With r2SCAN meta-GGA, we obtain for the recoil ejection of SiH2 from the surface of dimerized Si(100) (2×1) precovered with one H per dimer atom and loaded with an additional 0.8 HCl per nm² (whole SiH2 group kicked along the outward surface normal, 2 Si–Si bonds to the surface, group's Si atom 1.78 Å below the topmost atom, 1.18 nm² cell, 0 K) a mean length of its Si-Si bonds to the surface (before the kick) of 2.35 Å, a mean Si-H bond length within the group (before the kick) of 1.48 Å and a Σq_Bader of the group before the kick of 0.04 e.
With HSE06-D3(BJ) on r2SCAN+rVV10 geometries, we obtain for an antiparallel bilayer of SnS2 on ZrS2 in AbC CbA stacking (stacking sequence read from the bottom up, capital letters denote anions, lattice-matched by strain) (remark: not checked against measurements; sensitive to the layer spacing, which this method didn't relax) a stacking energy ΔE_stack relative to the AbC AcB registry of 111.19 meV per unit cell.
Calculations on a hole-induced peroxide defect (self-trapped holes, net charge +2) in amorphous In-Ga-Zn oxide of atomic ratio In:Ga:Zn = 2:1:1 with HSE06 hybrid DFT (remark: a learned potential made the glass; not checked against measurements, and a related check on crystals missed) yield a standard deviation of the transition level ε(+2/0) over sites at the valence band maximum of 0.16 eV and a standard deviation over sites at the valence band maximum of the transition level ε(+2/0) relative to the VBM of 0.10 eV.
Calculations on Cu (Fm-3m) (under a constant hydrostatic pressure of 4 GPa, in tension along [100], other stresses relaxed, stress and strain counted from the hydrostatic state) with RPBE yield a true stress in tension at 1% strain of 0.78 GPa, a true stress in tension at 2.5% strain of 2.08 GPa, a true stress in tension at 5% strain of 4.45 GPa and a true stress in tension at 7.5% strain of 7.00 GPa.